DFT results

Formula & Symmetry & Case & Method & Remark & Result \\
\hline
Nb4N3 & I4/mmm & dissolved Ir, rich limits set by the pure elements or spontaneous vacancies, ignoring other compounds & r²SCAN & this method missed its lab check; this route is in doubt & Q (V_Nb mechanism, equilibrium, Nb-rich, from the most stable site) 4.72 eV; equilibrium activation energy Q for diffusion via Nb vacancies in the N-rich limit, measured from its lowest-energy site 3.09 eV \\
niobium nitride & P-6m2, No. 187 & Bi impurity, rich limits set by the pure elements or spontaneous vacancies, ignoring other compounds & optB86b-vdW on r2SCAN geometries & the same calculation in r2SCAN missed its lab check & Q (V_Nb mechanism, equilibrium, Nb-rich, from the most stable site) 6.21 eV; equilibrium activation energy Q for diffusion via Nb vacancies in the N-rich limit, measured from its lowest-energy site 3.54 eV \\
diniobium nitride & P-31m, No. 162 & Li impurity, rich limits set by the pure elements or spontaneous vacancies, ignoring other compounds & PBEsol on r2SCAN geometries & the same calculation in r2SCAN missed its lab check & Q (V_Nb mechanism, equilibrium, Nb-rich, from the most stable site) 6.00 eV; equilibrium activation energy Q for diffusion via Nb vacancies in the N-rich limit, measured from its lowest-energy site 4.39 eV \\
niobium carbide & Fm-3m, No. 225 & Ir impurity, rich limits set by the pure elements or spontaneous vacancies, ignoring other compounds & r²SCAN & this method missed its lab check; this route is in doubt & Q (V_Nb mechanism, equilibrium, Nb-rich, from the most stable site) 7.14 eV; equilibrium activation energy Q for diffusion via C vacancies in the Nb-rich limit, measured from its lowest-energy site 4.07 eV; equilibrium activation energy Q for diffusion via Nb vacancies in the C-rich limit, measured from its lowest-energy site 7.07 eV; Q (V_C mechanism, equilibrium, C-rich, from the most stable site) 4.26 eV \\